Calculated properties

1. tricopper germanide in Pm$\bar{3}$m, +2.25% shear strain between [001] and [110]: MN12-SX DOS near E$_{F}$ (about ±0.2 eV) 0.231 states/eV per atom, average Fermi velocity 13.11 10⁵ m/s
2. CuSiBiS in R3m: WC (remark: doubtful: the gap is so narrow that the bands may be crossed or inverted) calculated direct band gap 0.379 eV
3. Cd$_{3}$Hg$_{2}$Se$_{3}$TeS in Cm: DFT-HSE06 E$_{form}$ -0.52 eV/atom
4. Mg3WAu12 in P4/mmm: EAM (force field) Hill-averaged shear modulus G$_{H}$ 26.05 GPa, E$_{Hill}$ 73.16 GPa, stiffness matrix element C11 145.0 GPa, stiffness matrix element C12 117.2 GPa, stiffness matrix element C13 118.6 GPa, stiffness matrix element C33 142.6 GPa
5. C$_{22}$H$_{2}$F$_{10}$O$_{2}$Se$_{3}$ in P$\bar{1}$: HISS (remark: doubtful) CBM effective mass 5.02 m₀
6. In$_{6}$AlP$_{3}$As$_{4}$ in R3m, at 1 GPa: SevenNet-l3i5 (machine-learned potential) volume 21.6 Å³ per atom
7. HfPdAg in I4mm: HSE12s calculated E$_{g}$ 0.00 eV
8. VTaMnGe in F$\bar{4}$3m, on the lattice of VCrMnGe: SOGGA magnetization M 0.00 μB/atom
9. LuAgO$_{2}$ in P6$_{3}$/mmc: PBEsol+D3(BJ) calculated E$_{g}$ 2.11 eV
10. Au$_{8}$In$_{2}$SnPbSb$_{4}$ in Cmmm, +1.5% shear strain between [100] and [010]: r²SCAN+SOC DOS near E$_{F}$ (about ±0.4 eV) 0.412 states/eV per atom
11. PoCl$_{2}$ in P4/mmm, started as Pmmm: PET-MAD-S 1.6 (machine-learned potential) stiffness matrix element C11 94.21 GPa, stiffness matrix element C12 19.44 GPa, stiffness matrix element C13 35.93 GPa, stiffness matrix element C33 101.4 GPa, stiffness matrix element C44 -8.86 GPa, relative energy E$_{rel}$ (reference: P4/mmm structure) 0.00 meV per atom
12. C10H6N2O4 in P-1: DD-RSH-CAM calculated E$_{g}$ 4.16 eV